Simulation summary

| Formula | Space group | Functional | Result |
|---|---|---|---|
| Mn2Ta2CSi2 | I4/mmm | PBEsol | density of states within about 0.2 eV of the Fermi level 0.693 states/eV per atom; spin polarisation near the Fermi level -24.51 %; shear modulus (Hill average) 121.8 GPa; Young's modulus (Hill average) 311.1 GPa; elastic constant C11 417.1 GPa; elastic constant C12 183.4 GPa |
| trigonal Ca2AsI | P3m1 | PBE0 | theoretical smallest direct gap 3.536 eV |
| tetragonal Sc2TeS | P4/mmm | PBEsol | formation energy -1.40 eV/atom |
| rhombohedral intermetallic Pt2NiAl3 | R3m | PET-OMat-S (machine-learned potential) | lowest optical phonon at the zone centre (negative if imaginary) 68.50 cm⁻¹ |